Simulation summary

crystal, case, method, remark, result
Ge on W's site in amorphous W50Si20N30, mean over sites, r2SCAN, not checked against measurements; a learned potential made the glass; only 1 site gave a value; sites were chosen for an easy hop of the host's atom, attractive interaction energy with a neighbouring W vacancy (negative if repulsive) 0.39 eV; migration barrier into a neighboring W vacancy 1.55 eV; vacancy-hop activation energy relative to W self-diffusion (migration barrier difference minus binding energy) -1.00 eV
Ta at an W site in a-Ru46W28N26, "sample mean, one value per site", RPBE on r2SCAN geometries, not checked against measurements; a learned potential made the glass; only 2 sites gave a value; sites were chosen for an easy hop of the host's atom, attractive interaction energy with a neighbouring W vacancy (negative if repulsive) -0.11 eV; migration barrier into a neighboring W vacancy 1.12 eV; vacancy-hop activation energy relative to W self-diffusion (migration barrier difference minus binding energy) -0.07 eV
K at an W site in a-W39Si23N38, "sample mean, one value per site", PBEsol on r2SCAN geometries, not checked against measurements; a learned potential made the glass; some hops differ from the host atom's; only 2 sites gave a value; sites were chosen for an easy hop of the host's atom, attractive interaction energy with a neighbouring W vacancy (negative if repulsive) 0.07 eV
Au at an W site in a-Ta40W35Si25, "sample mean, one value per site", PBEsol on r2SCAN geometries, not checked against measurements; a learned potential made the glass; only 1 site gave a value; sites were chosen for an easy hop of the host's atom, attractive interaction energy with a neighbouring W vacancy (negative if repulsive) 0.28 eV; migration barrier into a neighboring W vacancy 2.23 eV; vacancy-hop activation energy relative to W self-diffusion (migration barrier difference minus binding energy) -0.78 eV
Ge on W's site in amorphous W2N, mean over sites, r2SCAN, not checked against measurements; a learned potential made the glass; sites were chosen for an easy hop of the host's atom, attractive interaction energy with a neighbouring W vacancy (negative if repulsive) 0.05 eV